{"formula": "NbSi2 (niobium silicide)", "sg": "No. 180", "case": "P_i, under 1 bar each of PH3 and H2, if no compound forms", "xc": "r2SCAN+rVV10 on rescaled r2SCAN geometries", "remark": "not checked against measurements", "log10 of the solubility in P atoms per host atom (100 °C)": -37.5, "log10 of the solubility in P atoms per host atom (400 °C)": -20.7, "log10 of the solubility in P atoms per host atom (800 °C)": -12.8}
{"formula": "RuO2 (ruthenium oxide)", "sg": "No. 136", "case": "P_i, under 1 bar each of PH3 and H2, if no compound forms", "xc": "RPBE on rescaled r2SCAN geometries", "remark": "not checked against measurements; run without spin, though r2SCAN would give the crystal moments; beyond the dilute limit, so only a formal value", "log10 of the solubility in P atoms per host atom (800 °C)": -1.1}
{"formula": "Mo-Al compound Mo3Al", "sg": "No. 223", "case": "P_i, under 1 bar of P2, if no compound forms", "xc": "RPBE on rescaled r2SCAN geometries", "remark": "not checked against measurements", "log10 of the solubility in P atoms per host atom (100 °C)": -50.4, "log10 of the solubility in P atoms per host atom (400 °C)": -29.9, "log10 of the solubility in P atoms per host atom (800 °C)": -20.4}
{"formula": "Ti2AlC (titanium aluminum carbide)", "sg": "No. 194", "case": "P_i, under 1 bar of P2, if no compound forms", "xc": "RPBE on rescaled r2SCAN geometries", "remark": "not checked against measurements; beyond the dilute limit, so only a formal value", "log10 of the solubility in P atoms per host atom (100 °C)": 6.8, "log10 of the solubility in P atoms per host atom (400 °C)": 1.6, "log10 of the solubility in P atoms per host atom (800 °C)": -0.7}
{"formula": "Ni3Si (nickel silicide)", "sg": "No. 221", "case": "P_i, under 1 bar of P2, if no compound forms", "xc": "PBEsol on rescaled r2SCAN geometries", "remark": "not checked against measurements; the small cell strains the interstitial, raising its energy", "log10 of the solubility in P atoms per host atom (100 °C)": -27.4, "log10 of the solubility in P atoms per host atom (400 °C)": -17.1, "log10 of the solubility in P atoms per host atom (800 °C)": -12.2}